First-principles data

At the DD-PBE0 level, H at an interstitial site in amorphous InGaZnO4 formed by cooling at 3 K/ps (168-atom sample no. 5, Fermi level at the conduction band minimum, against ½H2) (remark: a learned potential made the glass; the activation energy is too high, to judge by measurements) shows a formation energy of the most stable site plus percolation barrier for migration, charge +1 of 0.72 eV.